Si2GeO6 (C222) / DFT (PBEsol) (remark: doubtful: it includes the strain energy of another functional's geometry) / energy of mixing from SiO2 and GeO2 in the P6422 structure 4.036 meV/atom